Calculated properties

With a mean-field microkinetic model on r²SCAN+rVV10//rev-vdW-DF2 (worse than guessing on published processes), we obtain for thermal ALD of HfSi on Si-terminated HfSi(210) (axes b < c < a) from Hf(N(CH3)2)3Cp, then Si2Cl6, then H2 (doses: 10 Pa for 2 s then 100 Pa for 10 s then 100 Pa for 10 s, with 5 s purges) (remark: this model missed its lab check; the model has no sink for the precursor's carbon, so any that stays limits growth; some by-products' volatility is assumed; no growth of HfSi, with solid Si3N4 favoured; that may be false, as this functional puts deposition too far uphill; not yet steady) a net Hf growth per cycle (300 °C) of 0.00 atoms/nm² and a net Si growth per cycle (300 °C) of 0.00 atoms/nm².